Calculated properties

compound & space group & system & functional & remark & computed bandgap [eV] & expt. \\
\hline
hexagonal PdBa & P6$_{3}$/mmc, hexagonal & - & HSE06 & - & 0.00 & - \\
orthorhombic In$_{2}$O$_{3}$ & Pnnm, orthorhombic & - & LDA & - & 0.53 & In2O3 (cubic, Ia-3): band gap 2.8 eV \\
In3Al2N2P3 & R3m & -1.2% uniaxial strain along [1-100] & HSE06 & - & 0.00 & - \\
tetragonal ZnMg$_{6}$O$_{7}$ & I4/mmm, tetragonal & (110) biaxial strain, ε = +2.4% & HSE06 & - & 4.45 & - \\
rhombohedral Al$_{7}$P$_{2}$As$_{5}$ & R3m, rhombohedral & - & PBEsol & - & 1.27 & - \\
trigonal SnTaTiSe$_{6}$ & P3m1, trigonal & in the HfTaSnSe$_{6}$ lattice & HSE03 & - & 0.00 & - \\
tetragonal CuNi$_{3}$ & I4/mmm, tetragonal & - & r²SCAN & - & 0.00 & - \\
rhombohedral Al$_{2}$Ga$_{5}$SbAs$_{6}$ & R3m, rhombohedral & - & TM & doubtful: the gap is so narrow that the bands may be crossed or inverted & 0.04 & - \\
orthorhombic GeS$_{2}$ & Fdd2, orthorhombic & - & PBE0 & - & 4.32 & GeS2 (phase not stated): band gap 3.4 eV \\
tetragonal Zn$_{4}$CaSe$_{5}$ & I-4m2, tetragonal & - & HSE06 & - & 2.35 & - \\
tetragonal Al$_{5}$Ag$_{4}$Ni & P4/mmm, tetragonal & - & HSE06 & - & 0.00 & - \\
orthorhombic AlIn$_{2}$As$_{3}$ & C222$_{1}$, orthorhombic & - & mTASK & - & 1.64 & - \\